First-principles data

* LAU-type SiO<sub>2</sub> (385 K, 4 bar): PBE-D3(BJ) energy relative to quartz 11.5 kJ/mol per T